CaLi₂Na₂P₂ in R3̄m (uniaxial ε_[11̄00] = -2.4%, ε⊥ = 0) was studied in DFT-PBEsol, where its strain energy equals 3.311 meV atom⁻¹ and its uniaxial stress σ (positive in tension) equals -2.383 GPa. Within PET-OMat-S (machine-learned potential), Ge₃Sb₄ in Fd3̄m is found to have a lowest zone-center optical phonon frequency (negative if imaginary) of -44.67 cm-1. RuCo₂Si₂ in I4/mmm was studied in PET-OMat-S (machine-learned potential), where its G_Hill equals 32.38 GPa, its E_Hill equals 92.09 GPa, its c11 equals 216.0 GPa, its c12 equals 191.6 GPa, its c13 equals 165.9 GPa and its c33 equals 304.7 GPa. AuSr₂As in R3m was studied in LDA (VWN) (remark: doubtful: the gap is so narrow that the bands may be inverted), where its hole eff. mass (directional harmonic avg.) equals 1.307 m0.